Formula	Symmetry	System	Method	Remark	Result
Ni₂CoS₆	#61	temperature: 300	r²SCAN	without scattering by electrons or spins; metallic, and in good metals electrons carry most of the heat; the lattice part leaves out scattering by electrons, so may be too high	lattice contribution to the thermal conductivity at room temperature, maximized over direction (Boltzmann equation, r2SCAN functional) 9.67 W m⁻¹ K⁻¹; direction-averaged phonon thermal conductivity of the isotopically pure crystal at room temperature from the Boltzmann transport equation with r2SCAN 9.23 W m⁻¹ K⁻¹; aa component of the lattice thermal conductivity tensor at room temperature (BTE with r2SCAN force constants) 7.74 W m⁻¹ K⁻¹; b-axis κl at room temperature obtained by solving the BTE with the r²SCAN functional 9.67 W m⁻¹ K⁻¹; c-axis phonon thermal conductivity κph at room temperature (Boltzmann transport equation, r²SCAN meta-GGA) 9.62 W m⁻¹ K⁻¹
KCuTe	#194	temperature: 300	r2SCAN+rVV10	-	lattice contribution to the thermal conductivity at room temperature, maximized over direction (Boltzmann equation, r2SCAN functional) 3.97 W m⁻¹ K⁻¹; direction-averaged phonon thermal conductivity of the isotopically pure crystal at room temperature from the Boltzmann transport equation with r2SCAN 3.11 W m⁻¹ K⁻¹; r2SCAN BTE 4ph share of heat-carrying phonon scattering at room temperature 13.0 %; Λ50 at room temperature (phonon BTE, r2SCAN) 23.8 nm; aa component of the lattice thermal conductivity tensor at room temperature (BTE with r2SCAN force constants) 3.97 W m⁻¹ K⁻¹; b-axis κl at room temperature obtained by solving the BTE with the r²SCAN functional 3.97 W m⁻¹ K⁻¹
K2TiO2S	Cmcm	temperature: 300	r2SCAN+rVV10	-	lattice contribution to the thermal conductivity at room temperature, maximized over direction (Boltzmann equation, r2SCAN functional) 6.41 W m⁻¹ K⁻¹; direction-averaged phonon thermal conductivity of the isotopically pure crystal at room temperature from the Boltzmann transport equation with r2SCAN 2.72 W m⁻¹ K⁻¹; r2SCAN BTE 4ph share of heat-carrying phonon scattering at room temperature 28.0 %; Λ50 at room temperature (phonon BTE, r2SCAN) 4.2 nm; aa component of the lattice thermal conductivity tensor at room temperature (BTE with r2SCAN force constants) 0.89 W m⁻¹ K⁻¹; b-axis κl at room temperature obtained by solving the BTE with the r²SCAN functional 0.77 W m⁻¹ K⁻¹